Calculated properties

Q: What does HSE06 hybrid DFT give for the sulfur–zirconium complex (S_O–Zr_Hf) in monoclinic hafnium oxide (P21/c) (remark: S_O–Zr_Hf(+6) has rearranged away from the named sites; S_O–Zr_Hf(+6) may not be converged)?
A: The magnetic moment (q = +6) is 0 Bohr magnetons.

Q: What does HSE06 hybrid DFT give for the gallium–silicon complex (Ga_Si–Si_C) in 4H-silicon carbide (remark: Ga_Si–Si_C can rearrange into a lower defect)?
A: The magnetic moment (q = 0) is 1 Bohr magnetons and the magnetic moment (q = -1) is 0 Bohr magnetons.